[r2SCAN] IrW23N48 (C222): formation energy = -0.22 eV per atom